the CuZn$_{2}$AlSe$_{4}$(102) surface (space group I$\bar{4}$2m) was studied in RPBE, where its DFT (RPBE) adsorption energy for H* equals 0.44 eV. Within RPBE, the CoIr$_{3}$(111) surface (space group Pm$\bar{3}$m) (slab: large) is found to have a DFT (RPBE) adsorption energy for H* of -0.34 eV, a DFT (RPBE) adsorption energy for S* of -2.114 eV and a hydrogen adsorption energy minus sulfur adsorption energy calculated with the RPBE functional of 1.77 eV.